Q: What does r²SCAN give for cubic Ba2 H6 Na1 Tc1 (space group Fm-3m)?
A: The theoretical density is 4.90 g/cm3, the signed distance to the hull of all other phases (positive above) is -32 meV per atom and the cohesive energy E_c is 3.05 eV atom⁻¹.

Task: estimate the r2SCAN, for the best-conducting or the mean polarisation result for orthorhombic Cd1 Hg1 Na7 (space group F222).
Answer: lowest plasmon resonance energy (max-conductivity or avg. polarization) 6.85 eV

Q: What does PBEsol, at 300 K with vibrations give for tetragonal Cu2 Sc1 Si2 (space group I4/mmm)?
A: The mean atomic volume at T = 300 K from the PBEsol functional with lattice vibrations is 14.43 A^3/atom.

Q: What does r²SCAN give for triclinic Cu1 I7 (space group P1)?
A: The ε_elec from r2SCAN is 11.06.